Task: estimate the HSE06 result for zircon-type CrO₄Y.
Answer: magnetic moment 0.2 μB per atom